Relaxed structures from a DFT study of CoCp(CO)2 adsorbed on bare Ir(111)

They can include metastable forms and reference structures, such as a clean host or a free molecule. Learned potentials proposed many of the starting structures, and made any amorphous part.

A slab (C7CoH5Ir64O2), relaxed in r2SCAN+rVV10 with the first 32 atoms held:
79
Lattice="10.8437 0 0 -5.4218 9.3909 0 0 0 28" pbc="T T F"
Ir 0 1.565 5
Ir 2.711 1.565 5
Ir 5.422 1.565 5
Ir 8.133 1.565 5
Ir -1.355 3.913 5
Ir 1.355 3.913 5
Ir 4.066 3.913 5
Ir 6.777 3.913 5
Ir -2.711 6.261 5
Ir 0 6.261 5
Ir 2.711 6.261 5
Ir 5.422 6.261 5
Ir -4.066 8.608 5
Ir -1.355 8.608 5
Ir 1.355 8.608 5
Ir 4.066 8.608 5
Ir 1.355 0.783 7.213
Ir 4.066 0.783 7.213
Ir 6.777 0.783 7.213
Ir 9.488 0.783 7.213
Ir 0 3.13 7.213
Ir 2.711 3.13 7.213
Ir 5.422 3.13 7.213
Ir 8.133 3.13 7.213
Ir -1.355 5.478 7.213
Ir 1.355 5.478 7.213
Ir 4.066 5.478 7.213
Ir 6.777 5.478 7.213
Ir -2.711 7.826 7.213
Ir 0 7.826 7.213
Ir 2.711 7.826 7.213
Ir 5.422 7.826 7.213
Ir 0.015 0.004 9.383
Ir 2.718 0.013 9.4
Ir 5.426 0.003 9.385
Ir 8.144 0.003 9.386
Ir 1.366 2.338 9.428
Ir 4.055 2.34 9.407
Ir 6.781 2.342 9.392
Ir -1.328 2.353 9.403
Ir -2.705 4.693 9.375
Ir 0.003 4.684 9.4
Ir 2.693 4.671 9.425
Ir 5.417 4.686 9.389
Ir -4.055 7.05 9.387
Ir -1.346 7.044 9.39
Ir 1.367 7.033 9.386
Ir 4.073 7.039 9.386
Ir -0.011 1.563 11.611
Ir 5.462 1.565 11.562
Ir 8.124 1.555 11.555
Ir -1.366 3.925 11.6
Ir 4.114 3.932 11.558
Ir 6.796 3.922 11.552
Ir -2.705 6.258 11.555
Ir 0.001 6.301 11.553
Ir 2.739 6.29 11.555
Ir 5.438 6.265 11.561
Ir -4.075 8.595 11.551
Ir -1.327 8.582 11.552
Ir 1.375 8.607 11.563
Ir 4.083 8.615 11.558
Ir 2.759 1.532 11.792
Ir 1.365 3.946 11.783
C 2.884 1.362 13.605
Co -0.23 3.071 13.62
C 1.506 4.195 13.663
H 8.296 1.502 14.129
C 9.081 2.083 14.597
H 8.212 4.144 14.643
O 2.075 4.641 14.583
O 2.975 1.236 14.748
H -0.15 0.566 14.924
C -1.817 3.479 14.89
C -0.499 1.581 15.037
C -0.598 3.837 15.512
C 0.214 2.659 15.608
H -0.306 4.828 15.819
H 1.217 2.618 16
